AlGaN<sub>2</sub> (P3m1) / r2SCAN meta-GGA / shear modulus 122 GPa / Young's modulus 306 GPa
PrK<sub>2</sub>CsSb<sub>2</sub>O<sub>6</sub> (P-3) / r2SCAN+rVV10 / shear modulus 22.7 GPa / Young's modulus 56.3 GPa
AlZnAsSe (Pmm2) / r2SCAN meta-GGA / shear modulus 36 GPa / Young's modulus 91.9 GPa
BeHg<sub>3</sub>Te<sub>4</sub> (I-42m) / r2SCAN+rVV10 / shear modulus 17.8 GPa / Young's modulus 47 GPa
hillite (Ca<sub>2</sub>Zn(PO<sub>4</sub>)<sub>2</sub>·2H<sub>2</sub>O) / r2SCAN+rVV10 / shear modulus 51 GPa / Young's modulus 130 GPa
CaSi<sub>7</sub>N<sub>10</sub> (Pc) / r2SCAN meta-GGA / shear modulus 96 GPa / Young's modulus 242 GPa
Ca<sub>2</sub>SrSb<sub>2</sub> (P-3m1) / r2SCAN meta-GGA / shear modulus 19 GPa / Young's modulus 47 GPa
SnHgTl<sub>2</sub>Te<sub>4</sub> (I-42m) / r2SCAN+rVV10 / shear modulus 15 GPa / Young's modulus 37 GPa
NbPS (Immm) / r2SCAN meta-GGA / shear modulus 84 GPa / Young's modulus 213 GPa
Fe<sub>5</sub>Si (P-3m1) / r2SCAN meta-GGA / shear modulus 50 GPa / Young's modulus 138 GPa
Cd<sub>2</sub>BaO<sub>3</sub> (Pmmn) / r2SCAN+rVV10 / shear modulus 36 GPa / Young's modulus 97 GPa
CaNi2SiAs (I4mm) / r2SCAN meta-GGA / shear modulus 58 GPa / Young's modulus 147 GPa